Compound & Symmetry & System & Functional & Remark & Substitution energy E$_{sub}$ [eV] \\
\hline
Zr$_{5}$ZnSb$_{3}$ & P6$_{3}$/mcm, hexagonal & cadmium replacing zinc, 1 in 4 & PET-OMat-S (machine-learned potential) & - & 0.97 \\
Fe$_{5}$Ni$_{4}$ & I4/mmm, tetragonal & manganese replacing iron (next to 4 Fe and 8 Ni), 1 in 15 & r2SCAN & - & 0.19 \\
Hf$_{4}$SbAs$_{2}$P & P-6m2, hexagonal & indium replacing antimony, 1 in 4 & PET-OMat-S (machine-learned potential) & - & 1.10 \\
CuAlSeTe & Cc, monoclinic & sulfur replacing tellurium, 1 in 10 & PBEsol & - & -0.90 \\
chalcopyrite ZnSnAs$_{2}$ & I-42d, tetragonal & molybdenum replacing tin, 1 in 8 & HSE06 & doubtful: it includes the strain energy of another functional's geometry & 1.76 \\
NbAu$_{2}$ & P6/mmm, hexagonal & aluminum replacing niobium, 1 in 9 & HSE06 & doubtful: it includes the strain energy of another functional's geometry & 0.70 \\
Ba$_{3}$ScIr$_{2}$O$_{9}$ & P-3m1, trigonal & yttrium replacing barium (site 1 of 2), 1 in 6 & MS-PBEl & doubtful: it includes the strain energy of another functional's geometry & -1.35 \\
Mg4IrCu & I422 & Ag substituting for Mg, 1 in 32 & PBEsol & - & 0.51 \\
SrRh$_{6}$Ge$_{3}$Si & P-6m2, hexagonal & antimony replacing silicon, 1 in 6 & PET-MAD-S 1.6 (machine-learned potential) & - & 1.55 \\
chalcopyrite CuAlS2 & I-42d & Sn substituting for Cu, 1 in 10 & PBEsol & - & 3.05 \\
Fe$_{5}$Co$_{3}$B$_{4}$ & Cm, monoclinic & nickel replacing iron (site 4 of 5), 1 in 15 & MACE-MPA-0 (machine-learned potential) & - & 0.17 \\
Ga$_{3}$AlP$_{3}$Sb & P3m1, trigonal & germanium replacing gallium (site 2 of 6), 1 in 18 & SevenNet-0 (machine-learned potential) & - & 0.58 \\
Zr$_{2}$PS$_{2}$ & R-3m, rhombohedral & selenium replacing sulfur, 1 in 14 & BEEF-vdW & doubtful: it includes the strain energy of another functional's geometry & 0.37 \\
K$_{2}$TaSnO$_{6}$ & Fm-3m, cubic & germanium replacing tin, 1 in 4 & HSE06 & - & 0.68 \\
PtCu$_{3}$ & Pm-3m, cubic & zirconium replacing copper, 1 in 24 & PBEsol & - & -1.69 \\
2H-NbSe$_{2}$ & - & bismuth replacing selenium, 1 in 36 & HSE06+D3(BJ) & doubtful: the cells may differ in a second way, such as a distortion that only some of them made, so their differences needn't come from the stated change & 1.23 \\